DFT results

## tetragonal calcium copper fluoride CaCu2F6 (space group I4/mmm)
r2SCAN shifted to the HSE06 gap results
refractive index at long wavelengths: 1.57
electronic permittivity: 2.46
refractive index at 589 nm: 1.59
birefringence at long wavelengths: 0.018
birefringence at 589 nm: 0.013
Abbe number: 34

## monoclinic C14H10N2O9Zn (space group C2/c)
r2SCAN+rVV10 shifted to the HSE06 gap results
refractive index at long wavelengths: 1.73
electronic permittivity: 3.01
refractive index at 589 nm: 1.77
birefringence at long wavelengths: 0.317
birefringence at 589 nm: 0.352
Abbe number: 26

## monoclinic BaAlB4O8(OH)·H2O (space group C2/c)
r2SCAN shifted to the HSE06 gap results
refractive index at long wavelengths: 1.58
electronic permittivity: 2.49
refractive index at 589 nm: 1.59
birefringence at long wavelengths: 0.052
birefringence at 589 nm: 0.054
Abbe number: 79

## orthorhombic BaSb2O6 (space group Fddd)
r2SCAN shifted to the HSE06 gap results
refractive index at long wavelengths: 1.82
electronic permittivity: 3.31
refractive index at 589 nm: 1.85
birefringence at long wavelengths: 0.026
birefringence at 589 nm: 0.027
Abbe number: 40

## orthorhombic ScNa2SbS4 (space group Imma)
r2SCAN shifted to the HSE06 gap results
refractive index at long wavelengths: 2.70
electronic permittivity: 7.31
refractive index at 589 nm: 3.03
birefringence at long wavelengths: 0.065
birefringence at 589 nm: 0.086
onset of direct absorption at 1 per μm: 2.70 eV

## trigonal PtS2O6F2 (space group P-3)
r2SCAN+rVV10 shifted to the HSE06 gap results
refractive index at long wavelengths: 1.66
electronic permittivity: 2.76
refractive index at 589 nm: 1.68
birefringence at long wavelengths: 0.076
birefringence at 589 nm: 0.082
Abbe number: 46

## triclinic C14H32B2CoO18 (space group P-1)
r2SCAN+rVV10 shifted to the HSE06 gap results
refractive index at long wavelengths: 1.61
electronic permittivity: 2.58
refractive index at 589 nm: 1.63
birefringence at long wavelengths: 0.230
birefringence at 589 nm: 0.253
Abbe number: 40

## orthorhombic potassium plutonium fluoride K2PuF6 (space group Immm)
r2SCAN shifted to the HSE06 gap results
refractive index at long wavelengths: 1.49
electronic permittivity: 2.23
refractive index at 589 nm: 1.50
birefringence at long wavelengths: 0.022
birefringence at 589 nm: 0.022
Abbe number: 64

## orthorhombic RhSbSe3 (space group Pnma)
r2SCAN shifted to the HSE06 gap results
refractive index at long wavelengths: 4.11
electronic permittivity: 16.9
refractive index at 589 nm: 5.04
birefringence at long wavelengths: 0.225
birefringence at 589 nm: 1.191
onset of direct absorption at 1 per μm: 1.51 eV

## orthorhombic silver sulfide Ag2S (space group Cmcm)
r2SCAN shifted to the HSE06 gap results
refractive index at long wavelengths: 2.77
electronic permittivity: 7.65
refractive index at 589 nm: 3.11
birefringence at long wavelengths: 0.221
birefringence at 589 nm: 0.400
onset of direct absorption at 1 per μm: 2.27 eV
experiment: Ag2S (P21/c): refractive index 3.55 (at 589 nm)

## monoclinic SeIBr (space group Cm)
r2SCAN+rVV10 shifted to the HSE06 gap results
refractive index at long wavelengths: 2.59
electronic permittivity: 6.69
refractive index at 589 nm: 3.04
birefringence at long wavelengths: 0.661
birefringence at 589 nm: 1.216
onset of direct absorption at 1 per μm: 1.65 eV

## monoclinic sodium lithium plutonium oxide Na3Li2PuO6 (space group C2/m)
r2SCAN shifted to the HSE06 gap results
refractive index at long wavelengths: 2.02
electronic permittivity: 4.07
refractive index at 589 nm: 2.11
birefringence at long wavelengths: 0.051
birefringence at 589 nm: 0.065
Abbe number: 13